Simulation summary

Task: estimate the DFT-PBEsol result for PbY2ZrO6 (R32).
Answer: formation energy from the elements -2.87 eV per atom

Q: What does DFT-PBEsol give for GeSi3 (P2/m)?
A: The calculated band gap E_g is 0.16 eV.

Q: What does DFT (LDA) give for NaInO (P4/mmm) ((001) in-plane biaxial strain of -1.2%)?
A: The atomic volume is 15.5 Å³/atom.

Task: estimate the SCAN result for IrLaP (I4_1md) ((110) in-plane biaxial strain of -2.25%).
Answer: calculated band gap E_g 0.00 eV
In the lab, unstrained IrLaP (I41md) shows a band gap of 0 eV (a metal, no gap).